Simulation summary

DFT-r2SCAN run on β-silicon nitride, (C_Si + Mg_Si) complex, charge -2, atom: N with 1 C at 1.32 Å, 1 Si at 1.72 Å and 1 Mg at 2.02 Å, 1.3 Å from the defect finished: ground-state q_Bader(N) = -1.82 e, N Bader charge variation ΔQ with respect to the perfect lattice = 0.49 e